Calculated properties

cubic CsN4RbV2 (#216) by hybrid DFT (HSE06) (remark: doubtful: the cell and its end members may not have kept one structure) → enthalpy of mixing ΔH_mix from the I-42d end members RbVN2 and CsVN2 -1.613 meV/atom